Simulation summary

When the vapor-phase ligand metathesis of SnH3(CH3) with BH3 giving SnH4 and BH2CH3 is calculated with PW6B95-D3(BJ)//ωB97X-D3(BJ) (remark: not checked against measurements), the reaction enthalpy at 298 K is -35.6 kJ/mol.
When the gas-phase ligand exchange Ti(CH3)2Cp2 + AlCl3 → Ti(CH3)2CpCl + AlCpCl2 is calculated with PBE0-D3(BJ)//ωB97X-D3(BJ) (remark: not checked against measurements), the reaction enthalpy at 298 K is 19.0 kJ/mol.